Simulation summary

HSE06 run on P on C's site with added H near the interface of SiO2 on the polar faces of 4H-SiC, 3.8 Å into the 4H-SiC from interface 1, the Si face, (0001), of 4H-SiC against SiO2 (remark: one site in one model; the passivant doesn't stay bonded at the defect) finished: spin-only total magnetic moment of the supercell, charge state +2 = 0.00 μ_B